Simulation summary

When monoclinic Nb5C4N (C2/m, No. 12) is calculated with r²SCAN, the room-temperature resistivity is 41.5 micro-ohm cm.

When tetragonal DyCu2Al2 (I4/mmm, No. 139) is calculated with r²SCAN, the room-temperature resistivity is 11.1 micro-ohm cm.